Formula  Symmetry  System  Method  Result
monoclinic WMoTi4Se2Te10  Cm, No. 8  -  r²SCAN+rVV10  D(E) averaged from about 0.4 eV below to about 0.4 eV above E_F 0.696 states/eV per atom
monoclinic InCd2NaS4  Cm, No. 8  cell parameters taken from AgCd2InS4  PBEsol  strong-absorption onset (α = 10 μm⁻¹) 2.843 eV; R(589 nm) 20.15 %; refractive index at a wavelength of 589 nm 2.613; extinction coefficient at 589 nm 0.191; refractive index at a wavelength of 193 nm 2.169; extinction coefficient at 193 nm 1.639
hexagonal Fe6MnGe  P-6m2, No. 187  uniaxial strain ε = +2.4% along [11-20]  HSE06  spin polarisation near the Fermi level -32.41 %; highest spin magnetic moment among all atomic sites 3.772 Bohr magnetons
monoclinic Si5C  P2/m, No. 10  (001) in-plane biaxial strain of -2.25%  PET-OMAD-S (machine-learned potential)  E(ε) − E(0) 12.34 meV per atom; mean in-plane stress σ_∥ (positive = tensile) -5.552 GPa